formula & space group & system & method & mean in-plane normal stress in the tension-positive convention [GPa] \\
\hline
tetragonal ZrTe (zirconium monotelluride) & P4/nmm & (001) in-plane biaxial strain of -2.4% & r2SCAN+D3(BJ) & -5.587 \\
monoclinic Ba$_{3}$SrAg$_{4}$Se$_{6}$ & Cm & (100)-plane biaxial strain: -1.5%, cell clamped out of plane & GGA-PBEsol & -1.870 \\